GGA-PBE predicts that a neutral Y self-interstitial (Yᵢ) in P1 Pb1 Se1 Y1 in P4/mmm, No. 123 (32-atom supercell) has a density of states within about 0.4 eV of the Fermi level of 0.237 states/eV per atom.
LDA predicts that C49 hafnium digermanide (0 0 1) (5.6 Å thick layer) has a mean distance to the nearest neighbour of 2.614 Å, a distance between the film's outermost nuclei of 3.899 Å and a shortest distance between two atoms of 2.498 Å.
r²SCAN gives the (10-11) surface of GeSb2Se2Te2 in R-3m (7.1 Å film) a density of states within about 0.2 eV of the Fermi level of 0.364 states/eV per atom.
MACE-MPA-0 (machine-learned potential) predicts that a Ge-on-As substitution (GeAs) in Nb₂CAs MAX phase (1 of 8 replaced) has a substitution energy of 0.38 eV.
PET-OMat-S (machine-learned potential) predicts that Al3 Cu1 Ti1 in P3m1, No. 156 has an energy of formation of -0.14 eV per atom.
r²SCAN+rVV10 predicts that Ba3 O6 Sc2 (1 0 1) in I4/mmm, No. 139 (4.0 Å thick layer) has a theoretical band gap of 3.11 eV.
GGA-PBEsol gives the (11-20) surface of In4AlP4As in R3m (6.2 Å film) a surface energy of 0.71 J/m².
PBE+D3(BJ) gives a sheet of CuSnO2 in P4mm (2 layers) a mean distance to the nearest neighbour of 2.025 Å, a height between the outermost atoms of 5.895 Å and a mean spacing of the layers of 4.341 Å.
GGA-PBEsol predicts that the (11-20) surface of InScO3 in R3c (10.9 Å film) has an electron affinity of 4.70 eV.
r²SCAN predicts that In substituting for Ge (next to 3 Ge and 1 Sn) in SnGe3 in P63mc (1 in 24) has a lattice constant a of 4.183 Å, a lattice constant c of 13.81 Å, a mean distance from the doped site to its 4 nearest neighbours of 2.642 Å and a change in volume per atom of 1.127 %.
GGA-PBEsol gives the (1 1 0) face of lithium indate (LiInO₂) in I4₁/amd, No. 141 (6.1 Å thick layer) a surface energy of 1.42 J/m².
GGA-PBEsol predicts that a H-on-O substitution (HO) in copper monoxide (CuO) in P4₂/mmc, No. 131 (1 of 16 replaced) has a lattice constant a of 2.880 Å, a lattice constant c of 5.088 Å, a mean distance from the doped site to its 4 nearest neighbours of 1.793 Å and a change in volume per atom of -1.435 %.